- ScCu2N2I [P-6m2, #187], neutral N vacancy defect, 24-atom supercell: rev-vdW-DF2 density of electronic states g(E) within roughly 0.4 eV on either side of the Fermi level 0.480 states/eV per atom